| Crystal | Space group | Case | Functional | Remark | Result |
|---|---|---|---|---|---|
| interstitial H in amorphous In-Sn-Zn oxide (In:Sn:Zn = 4:1:1) | - | 150-atom sample no. 1 | hybrid DFT (HSE06) | a learned potential made the glass; not checked against measurements; the RPA puts such levels lower in energy | conduction band minimum minus the (+1/-1) transition level from the lowest formation energy over sites in each charge state (only the hydride included for -1) -1.20 eV; (+1/-1) charge transition level below the conduction band minimum, between the most stable site of each charge state -0.84 eV |
| Si$_{2}$N$_{2}$O | - | nitrogen recoil atom, sinoite structure, axes c < b < a, bonded to 3 Si, 200-atom cell at 0 K, kicked along [-0.36 -1 0.1], 69° from pointing at a bonded neighbour, on a line that passes 0.2 Å from the O atom 4.1 Å ahead, one trajectory after a recoil of 17.2 eV | r²SCAN molecular dynamics | - | distance between the recoiling atom and its original site 25.71 fs into the recoil 2.57 angstrom; distance between the recoiling atom and its original site 40.55 fs into the recoil 3.10 angstrom; distance between the recoiling atom and its original site 60.74 fs into the recoil 3.10 angstrom; distance between the recoiling atom and its original site 88.81 fs into the recoil 3.00 angstrom; distance between the recoiling atom and its original site 130.91 fs into the recoil 3.70 angstrom; distance between the recoiling atom and its original site 195.95 fs into the recoil 3.99 angstrom |
| alpha-quartz SiO2 | P3221 | Sn on Si's site next to interstitial Li, charge 0, spin 1/2, about C1 symmetry, nucleus: O with 2 Si at 1.61 Å, 3.24 Å from the atom with the most spin | DD-PBE0 on HSE06 geometries | - | isotropic part of the ¹⁷O hyperfine tensor -32.6 MHz; ¹⁷O dipolar hyperfine coupling T (A∥ = a$_{iso}$ + 2T) -3.47 MHz; ¹⁷O C$_{Q}$ -5.65 MHz; net spin within the atom's Voronoi cell 0.058 electrons |
| c-BN | - | Co at the B position, neutral, 2 unpaired electrons, 1e20 defects/cm³ | PBEsol (partly with r²SCAN force constants) + T-matrix and Boltzmann transport | the same calculation in r2SCAN missed its lab check; leaves out scattering by the defect's spin or reorientation; rough, as its electronic state depends on the k-points; the force constants are rough; sensitive to a small gap between the defect's levels | lattice thermal conductivity suppression (1 − κ$_{L}$/κ$_{L}$,0) at 300 K 64 %; 1/κ$_{defective}$ − 1/κ$_{pristine}$ at 300 K 2.0 m K/kW |